DFT results

tetragonal HgCuAgSiTe4 (space group I-4)
functional: r²SCAN+rVV10
remark: doubtful: the gap is so narrow that the bands may be inverted
hole mass (harmonic mean over directions): 0.091 m_e

cubic PdC2 (space group Pa-3), on the lattice of PdN2
functional: DFT-PBEsol
density of states within about 0.4 eV of the Fermi level: 0.306 states/eV per atom

monoclinic In2Ag2S3Se (space group C2)
functional: DFT (r2SCAN)
computed band gap: 0.72 eV

trigonal AlIn3As2Sb2 (space group P3m1), +2% uniaxial strain along [0001], other dimensions held
functional: GAM
remark: without LO-TO splitting
top optical phonon: 296 cm⁻¹

tetragonal Cu2V3 (space group I4/mmm), at 6 GPa
functional: HISS
density of states within about 0.2 eV of the Fermi level: 0.470 states/eV per atom

tetragonal AuKC2 (space group P4/mmm)
functional: PBEsol+D3(BJ)
energy of formation: 0.37 eV per atom

Hf2OS (space group P63/mmc)
functional: revTPSS
density of states within about 0.2 eV of the Fermi level: 0.339 states/eV per atom

trigonal Zr4HfSe10 (space group P-3m1), +1% uniaxial strain along [11-20]
functional: PBE0-1/3
computed band gap: 2.07 eV